{"compound": "CaLa2Zn2", "space_group": "Cmcm", "method": "DFT-r2SCAN", "real dielectric function ε1(633 nm)": -9.4, "imaginary relative permittivity (2nk) at 633 nm": 19}
{"compound": "CaSb2P", "space_group": "P4mm", "method": "r2SCAN+rVV10", "real dielectric function ε1(633 nm)": 4.7, "imaginary relative permittivity (2nk) at 633 nm": 7.0}
{"compound": "HfZrAs", "space_group": "Pnma", "method": "DFT-r2SCAN", "real dielectric function ε1(633 nm)": 1.7, "imaginary relative permittivity (2nk) at 633 nm": 19}
{"compound": "Zr2CuAg", "space_group": "Pmma", "method": "DFT-r2SCAN", "real dielectric function ε1(633 nm)": 6.0, "imaginary relative permittivity (2nk) at 633 nm": 27}
{"compound": "Mg3Ni2Sn3", "space_group": "Cmcm", "method": "DFT-r2SCAN", "real dielectric function ε1(633 nm)": -0.80, "imaginary relative permittivity (2nk) at 633 nm": 19}
{"compound": "La2RhZn7", "space_group": "P-4m2", "method": "DFT-r2SCAN", "real dielectric function ε1(633 nm)": -10, "imaginary relative permittivity (2nk) at 633 nm": 15}
{"compound": "La6Mg2FeCo", "space_group": "R3m", "method": "DFT-r2SCAN", "real dielectric function ε1(633 nm)": -1.8, "imaginary relative permittivity (2nk) at 633 nm": 15}
{"compound": "BaPdAgSn2", "space_group": "P4/nmm", "method": "DFT-r2SCAN", "real dielectric function ε1(633 nm)": -8.5, "imaginary relative permittivity (2nk) at 633 nm": 11}
{"compound": "Pd5Zn2Al", "space_group": "I4/mmm", "method": "DFT-r2SCAN", "real dielectric function ε1(633 nm)": -8.6, "imaginary relative permittivity (2nk) at 633 nm": 22}
{"compound": "Ca2In5Ga", "space_group": "I4/mmm", "method": "DFT-r2SCAN", "real dielectric function ε1(633 nm)": -27, "imaginary relative permittivity (2nk) at 633 nm": 16}
{"compound": "TiRhPdIn", "space_group": "I-4m2", "method": "DFT-r2SCAN", "real dielectric function ε1(633 nm)": 9.5, "imaginary relative permittivity (2nk) at 633 nm": 24}
{"compound": "rocksalt cadmium selenide", "method": "DFT-r2SCAN", "real dielectric function ε1(633 nm)": 13, "imaginary relative permittivity (2nk) at 633 nm": 1.1}
{"compound": "Zr2Mo", "space_group": "Cmcm", "method": "DFT-r2SCAN", "real dielectric function ε1(633 nm)": -1.5, "imaginary relative permittivity (2nk) at 633 nm": 21}
{"compound": "WPt5Cu2", "space_group": "I4/mmm", "method": "DFT-r2SCAN", "real dielectric function ε1(633 nm)": -4.8, "imaginary relative permittivity (2nk) at 633 nm": 35}
{"compound": "MoRhP", "space_group": "Pnma", "method": "DFT-r2SCAN", "real dielectric function ε1(633 nm)": 11, "imaginary relative permittivity (2nk) at 633 nm": 28}
{"compound": "BaNi2N4", "space_group": "Cmmm", "method": "DFT-r2SCAN", "real dielectric function ε1(633 nm)": 4.7, "imaginary relative permittivity (2nk) at 633 nm": 9.0}
{"compound": "Zr2BC", "space_group": "Cmcm", "method": "DFT-r2SCAN", "real dielectric function ε1(633 nm)": 6.3, "imaginary relative permittivity (2nk) at 633 nm": 16}
{"compound": "La2YO3", "space_group": "P-3m1", "method": "DFT-r2SCAN", "real dielectric function ε1(633 nm)": -8.9, "imaginary relative permittivity (2nk) at 633 nm": 5.0}
{"compound": "Ti4AuSiN2", "space_group": "P-6m2", "method": "DFT-r2SCAN", "real dielectric function ε1(633 nm)": 0.33, "imaginary relative permittivity (2nk) at 633 nm": 18}
{"compound": "Zr6MoTe2", "space_group": "P-62m", "method": "DFT-r2SCAN", "real dielectric function ε1(633 nm)": -0.13, "imaginary relative permittivity (2nk) at 633 nm": 24}
{"compound": "Y2Pd2Zn15", "space_group": "R-3m", "method": "DFT-r2SCAN", "real dielectric function ε1(633 nm)": -7.9, "imaginary relative permittivity (2nk) at 633 nm": 14}
{"compound": "Pd8In2P", "space_group": "P4/mmm", "method": "DFT-r2SCAN", "real dielectric function ε1(633 nm)": -11, "imaginary relative permittivity (2nk) at 633 nm": 25}
{"compound": "CaPd6Ag5", "space_group": "Immm", "method": "DFT-r2SCAN", "real dielectric function ε1(633 nm)": -2.5, "imaginary relative permittivity (2nk) at 633 nm": 15}
{"compound": "Zr5O2", "space_group": "C2/c", "method": "DFT-r2SCAN", "real dielectric function ε1(633 nm)": 5.4, "imaginary relative permittivity (2nk) at 633 nm": 19}